DFT results

DFT (LDA) run on Ge2SSe, sheet, +1% uniaxial strain in its plane, at right angles to a shortest lattice vector finished: calculated lowest direct bandgap = 1.029 eV